PdAl3 (Pnma), germanium atom occupying an aluminum lattice site (GeAl) (9-fold site), 1 out of 24 / r2SCAN meta-GGA / substitution energy 0.7 eV
Sc5RuAu4 (P4/mmm) / r²SCAN+SOC / theoretical band gap 0.0 eV